Calculated properties

According to rev-vdW-DF2, the reaction Ir(EtCp)(chd)* + O* → Ir(chd)* + cyclo[C(CH2CH3)(O)CHCHCHCH]* on Ir(100) (chd: 1,3-cyclohexadiene) (remark: DFT didn't follow the whole path) has an iridium-carbon distance in the activated complex (bond being broken) of 2.20 Å, a TS C···O distance (bond formation) of 4.00 Å, an abs(ν_imag) at the TS, rigid slab of 61 cm^-1, a net adsorbate charge at the transition state from Bader analysis of -0.55 e and a ZPE difference between transition state and initial state of -0.08 eV.